Calculations on vacancy-assisted Li migration in nickel monoaluminide (NiAl) (Pm-3m, #221) (substitutional on the Ni site, paired with V_Ni) with optB86b-vdW on r2SCAN geometries (remark: the same calculation in r2SCAN missed its lab check; an upper bound) yield an activation energy of diffusion at a fixed vacancy concentration of 2.50 eV.
With optB86b-vdW on r2SCAN geometries, we obtain for vacancy-assisted Ru migration in titanium disilicide (TiSi$_{2}$) (Fddd, #70) (occupying the Ti lattice site, associated with a missing Ti atom, lattice constants in the order c > b > a) (remark: the same calculation in r2SCAN missed its lab check; an upper bound) an activation energy of diffusion at a fixed vacancy concentration of 3.75 eV.